[Boltzmann equation in r²SCAN] Ca2LaFe2GaO8 [Pm, no. 6]: Wigner coherence term as a fraction of the total lattice thermal conductivity at 300 K (r2SCAN, Boltzmann transport) = 22.13 %, mean relative phonon linewidth at 300 K (BTE, r2SCAN) = 3.10 %
[HSE06] cesium lanthanum copper selenide CsLa2CuSe4 [Cmcm, no. 63]: theoretical band gap E_g = 1.83 eV
[PBEsol with ACBN0's U's] copper manganese vanadium oxide CuMnVO4 [Cmcm, no. 63]: DFT+U band gap with Hubbard U values from ACBN0 = 1.50 eV
[r²SCAN] Ac-Hg compound AcHg6 [P4/mmm, no. 123], (111)-oriented surface: surface energy γ = 0.48 J/m^2
[r²SCAN] Pt-Cu compound Pt7Cu [Fm-3m, no. 225]: ρ = 19.96 g/cc, energy above the lowest-energy combination of other phases = -10 meV per atom, E_coh = 5.54 eV per atom, total DOS at the Fermi energy = 1.16 per eV per atom [experiment: density 19.958 g/cm³ (kitagohaite, Ca7Ge type, calculated from X-ray cell)]
[r²SCAN] iron silicide Fe8Si [I4/mmm, no. 139], (332)-oriented surface: vacuum work function = 3.83 eV
[HSE06] barium copper uranium oxide Ba2CuUO6 [I4/m, no. 87]: frequency of the highest optical mode at Γ calculated with the HSE06 hybrid functional, neglecting LO–TO splitting = 774 cm^-1, IR intensity of the strongest mode (HSE06) = 3762 km/mol per formula unit, HSE06 total integrated infrared absorption intensity per unit volume = 56.65 km/mol per Å³, HSE06-calculated ratio of the strongest infrared line's strength to the summed strength of all lines = 45 %, frequency ω of the mode with the highest IR intensity at the HSE06 level = 551 cm^-1
[the Bethe-Salpeter equation (on r²SCAN's bands)] strontium gallium oxide Sr3Ga4O9 [P-1, no. 2]: lowest singlet exciton binding energy from the Bethe–Salpeter equation = 0.534 eV, polarization-maximized oscillator strength of the lowest bright excitonic transition = 1.2 per nm³, first bright exciton's total oscillator strength = 0.39 per nm³, splitting between the lowest singlet and the first non-dark singlet = 0.000 meV, energy offset ΔE of the lowest optically bright exciton from the lowest singlet state = 0.000 meV
[r²SCAN] Zn2SiTe4 [I-42m, no. 121]: κ_ph ∥ c (300 K, BTE, r2SCAN) = 6.92 W/m-K
[r²SCAN] gadolinium ruthenium oxide GdRuO4 [C2/c, no. 15]: shear modulus = 76 GPa, Young's modulus E = 197 GPa
[r²SCAN] Mn-Os compound MnOs [P-6m2, no. 187]: theoretical band gap E_g = 0.00 eV
[r²SCAN] Sm2O2(CN2) [P-3m1]: bulk modulus B = 123 GPa